ωB97M-V//ωB97X-D3(BJ) run on gaseous Ti(SiMe3)(OMe)2, name: dimethoxo(trimethylsilyl)titanium (remark: not checked against measurements) finished: adiabatic electron affinity (EA_a) = 0.75 eV
PBE0-D3(BJ)//ωB97X-D3(BJ) run on gaseous W(CO)3, name: tricarbonyltungsten finished: adiabatic electron affinity (EA_a) = 1.84 eV